Calculated properties

[GGA-PBEsol] NbO2 [Pbca]: density of states within about 0.4 eV of the Fermi energy = 0.544 states/eV per atom
[r²SCAN] Sr2F3Cl [R3m]: theoretical E_g (direct) = 6.642 eV
[GGA-PBEsol] Li6NiPb2 [P-62m] (remark: doubtful): density of states within about 0.2 eV of the Fermi energy = 0.262 states/eV per atom
[PBEsol+D3(BJ)] InPS4 [I-4], at 2 GPa: direction-averaged hole mass m_h (harmonic mean) = 0.773 m_e